Calculated properties

Calculations on GeBi2Sb2Te7 (P-3m1, no. 164) (-3.6% equibiaxial strain in (0001), other strain components zero) with rev-vdW-DF2 yield an energy relative to the unstrained cell of 28.61 meV/atom and a mean in-plane stress, positive in tension of -4.081 GPa.

Calculations on SrNi2Ag3 (P6/mmm, no. 191) (+1% (0001) biaxial strain) with MACE-MPA-0 (machine-learned potential) yield an energy relative to the unstrained cell of 1.187 meV/atom and a mean in-plane stress, positive in tension of 0.960 GPa.

Calculations on KLaRu2O6 (I-42m, no. 121) (+0.75% (001) biaxial strain) with MACE-MPA-0 (machine-learned potential) yield an energy relative to the unstrained cell of 0.778 meV/atom and a mean in-plane stress, positive in tension of 1.331 GPa.

Calculations on Sr2TiSnO6 (I4/m, no. 87) (under uniaxial strain of +1.6% in the [100] direction, other dimensions fixed) with MACE-MPA-0 (machine-learned potential) yield an energy relative to the unstrained cell of 2.592 meV/atom and a uniaxial stress, positive in tension of 3.950 GPa.

With PET-OMAD-S (machine-learned potential), we obtain for W2MoO9 (Cmmm, no. 65) ([010] axis strained uniaxially by -0.75%) an energy relative to the unstrained cell of 0.926 meV/atom and a uniaxial stress, positive in tension of -2.603 GPa.

Calculations on 3R-WS2 (R3m) (+0.8% uniaxial strain along [11-20]) with optB88-vdW yield an energy relative to the unstrained cell of 0.796 meV/atom and a uniaxial stress, positive in tension of 1.715 GPa.

With PET-OMAD-S (machine-learned potential), we obtain for ScInN2 (R-3m, no. 166) (-2% (0001) biaxial strain) an energy relative to the unstrained cell of 12.93 meV/atom and a mean in-plane stress, positive in tension of -8.944 GPa.

With SevenNet-l3i5 (machine-learned potential), we obtain for Sr2HfMnO6 (P4/mmm, no. 123) ([100] axis strained uniaxially by +3%) (remark: not the ground state) an energy relative to the unstrained cell of 8.567 meV/atom and a uniaxial stress, positive in tension of 6.781 GPa.

With DFT (r2SCAN), we obtain for Si2GeO6 (C222, no. 21) (+1% (001) biaxial strain) an energy relative to the unstrained cell of 0.906 meV/atom and a mean in-plane stress, positive in tension of 1.222 GPa.

Calculations on HfZr3O8 (P1) (+3% uniaxial strain along [001], other dimensions held) with DFT (PBE) yield an energy relative to the unstrained cell of 8.832 meV/atom and a uniaxial stress, positive in tension of 8.213 GPa.

With r2SCAN+rVV10, we obtain for Al4TeSe2S (P3m1, no. 156) (shear strain of +2.25% between the [1-100] and [0001] directions) an energy relative to the unstrained cell of 0.337 meV/atom and a shear stress of 0.189 GPa.

Calculations on NaBiS2 (R-3m) (+0.75% biaxial strain in the (0001) plane) with DFT-LDA yield an energy relative to the unstrained cell of 0.802 meV/atom and a mean in-plane stress, positive in tension of 0.735 GPa.

With DFT (r2SCAN), we obtain for Cd4S2SeTe (Cm, no. 8) (-3% (001) biaxial strain) an energy relative to the unstrained cell of 11.49 meV/atom and a mean in-plane stress, positive in tension of -2.062 GPa.

Calculations on CuPt-ordered Ga2PAs (-1% (0001) biaxial strain) with GFN1-xTB (tight binding) yield an energy relative to the unstrained cell of 2.122 meV/atom and a mean in-plane stress, positive in tension of -1.470 GPa.

With DFT (PBEsol), we obtain for AlN (F-43m, no. 216) (+2% (111) biaxial strain) an energy relative to the unstrained cell of 12.21 meV/atom and a mean in-plane stress, positive in tension of 9.155 GPa.

With optB88-vdW, we obtain for In2SeS (R3m) (-0.75% biaxial strain in the (0001) plane) an energy relative to the unstrained cell of 0.758 meV/atom and a mean in-plane stress, positive in tension of -0.569 GPa.

Calculations on SnSiGe2 (Cm, no. 8) (+2% equibiaxial strain in (001), other strain components zero) with GFN1-xTB (tight binding) yield an energy relative to the unstrained cell of 9.675 meV/atom and a mean in-plane stress, positive in tension of 2.938 GPa.

Calculations on Se (P3_121, no. 152) (+1% (0001) biaxial strain) with vdW-DF2 yield an energy relative to the unstrained cell of 0.430 meV/atom and a mean in-plane stress, positive in tension of 0.222 GPa.

Calculations on Cd2AsCl (P3m1) (+2% biaxial strain in the (0001) plane) with optB86b-vdW yield an energy relative to the unstrained cell of 5.268 meV/atom and a mean in-plane stress, positive in tension of 1.476 GPa.

Calculations on Pb7GeO8 (Cm, no. 8) (+2% (001) biaxial strain) with rev-vdW-DF2 yield an energy relative to the unstrained cell of 3.664 meV/atom and a mean in-plane stress, positive in tension of 1.691 GPa.

Calculations on RuCo (P3m1, no. 156) ([0001] axis strained uniaxially by +1.6%) with MACE-MPA-0 (machine-learned potential) yield an energy relative to the unstrained cell of 3.742 meV/atom and a uniaxial stress, positive in tension of 5.893 GPa.

Calculations on HfTiS4 (P-3m1, no. 164) ([0001] axis strained uniaxially by -1.2%) with r2SCAN+rVV10 yield an energy relative to the unstrained cell of 0.547 meV/atom and a uniaxial stress, positive in tension of -0.521 GPa.

Calculations on CaSn3Se2S2 (P4/mmm, no. 123) (-2% (001) biaxial strain) with DFT (r2SCAN) yield an energy relative to the unstrained cell of 9.993 meV/atom and a mean in-plane stress, positive in tension of -3.294 GPa.

Calculations on SiC3 (Imm2, no. 44) ([100] axis strained uniaxially by +2%) with Tersoff (force field) (remark: doubtful: it relaxed to a cell whose proportions differ from the given one's by over 8%) yield an energy relative to the unstrained cell of 43.29 meV/atom and a uniaxial stress, positive in tension of 54.46 GPa.

With DFT (PBE), we obtain for spinel TiS2 (+1.5% (001) biaxial strain) an energy relative to the unstrained cell of 1.815 meV/atom and a mean in-plane stress, positive in tension of 1.111 GPa.

With PET-OMAD-S (machine-learned potential), we obtain for BaPb2Zr3O9 (Amm2, no. 38) ([100] axis strained uniaxially by +3%) an energy relative to the unstrained cell of 8.467 meV/atom and a uniaxial stress, positive in tension of 6.078 GPa.

Calculations on TiO2(B) (C2/m, no. 12) (+3% equibiaxial strain in (001), other strain components zero) with rigid-ion Morse (force field) (remark: doubtful: it relaxed to a cell whose proportions differ from the given one's by over 8%) yield an energy relative to the unstrained cell of 28.34 meV/atom and a mean in-plane stress, positive in tension of 11.29 GPa.

With PET-OMat-S (machine-learned potential), we obtain for ZrTi2GeO8 (P2, no. 3) ([010] axis strained uniaxially by -1.5%) an energy relative to the unstrained cell of 1.335 meV/atom and a uniaxial stress, positive in tension of -2.250 GPa.

Calculations on PtPdNi2 (C2/m, no. 12) ([100] axis strained uniaxially by +1%) with SevenNet-l3i5 (machine-learned potential) yield an energy relative to the unstrained cell of 0.902 meV/atom and a uniaxial stress, positive in tension of 2.123 GPa.

With PET-MAD-S 1.6 (machine-learned potential), we obtain for Ti2W5 (Fmmm, no. 69) ([001] axis strained uniaxially by +1.5%) an energy relative to the unstrained cell of 2.342 meV/atom and a uniaxial stress, positive in tension of 3.131 GPa.

With DFT (r2SCAN), we obtain for Pb2ZrTiO6 (I4mm, no. 107) (-0.8% (001) biaxial strain) an energy relative to the unstrained cell of 1.218 meV/atom and a mean in-plane stress, positive in tension of -1.658 GPa.

Calculations on HfSnSe4 (P-3m1, no. 164) (+1.6% equibiaxial strain in (0001), other strain components zero) with MACE-MPA-0+D3(BJ) (machine-learned potential) yield an energy relative to the unstrained cell of 4.982 meV/atom and a mean in-plane stress, positive in tension of 1.904 GPa.